Simulation summary

Calculations on cyclo[CH2CH2CH2CH2CH2CH] adsorbed on Mo/Si-terminated tetragonal MoSi2(110) with rev-vdW-DF2 yield a net adsorbate charge (Bader partitioning of the electron density) of -0.60 e, an adsorption-induced work function change at a coverage of one adsorbate per 1.25 nm² of -0.50 eV and a highest harmonic wavenumber of the adsorbate of 2970 cm⁻¹.